Computed values

Formula	Space group	System	Theory	Remark	Result
hexagonal GaN3Zr4	P6_3/mmc, #194	Mg interstitial defect (Mg_{i})	r2SCAN meta-GGA	with one Ga atom pushed out of its site	insertion voltage for a single Mg atom -0.44 V; ΔV on adding one Mg atom 13.3 Å³
LuAM (LuAM)	-	Mg interstitial defect (Mg_{i})	r2SCAN meta-GGA	-	insertion voltage for a single Mg atom -1.24 V; ΔV on adding one Mg atom 7.2 Å³; M_tot(host cell + one Mg atom) − M_tot(host cell) 0.00 Bohr magnetons
trigonal In2O9Sc4	P-3c1, #165	Mg interstitial defect (Mg_{i})	r2SCAN meta-GGA	with one In atom pushed out of its site	insertion voltage for a single Mg atom -0.89 V; ΔV on adding one Mg atom 18.6 Å³
rhombohedral Cd4HgTe5	R3m, #160	Mg interstitial defect (Mg_{i})	r2SCAN+rVV10	with one Hg atom pushed out of its site	insertion voltage for a single Mg atom 0.19 V; ΔV on adding one Mg atom 22.3 Å³
orthorhombic Ca4CuPd3	Pmm2, #25	Mg interstitial defect (Mg_{i})	r2SCAN meta-GGA	with one Pd atom pushed out of its site	insertion voltage for a single Mg atom -0.33 V; ΔV on adding one Mg atom 27.4 Å³
Gd3Ga5O12 garnet	-	Mg interstitial defect (Mg_{i})	r2SCAN meta-GGA	-	insertion voltage for a single Mg atom -1.13 V; ΔV on adding one Mg atom 15.2 Å³; M_tot(host cell + one Mg atom) − M_tot(host cell) 0.00 Bohr magnetons
orthorhombic Hf3NZn	Cmcm, #63	Mg interstitial defect (Mg_{i})	r2SCAN meta-GGA	with one Zn atom pushed out of its site	insertion voltage for a single Mg atom -2.09 V; ΔV on adding one Mg atom 24.4 Å³
orthorhombic CdSeTe4Zn4	Imm2, #44	Mg interstitial defect (Mg_{i})	r2SCAN+rVV10	with one Zn atom pushed out of its site	insertion voltage for a single Mg atom -0.62 V; ΔV on adding one Mg atom 24.9 Å³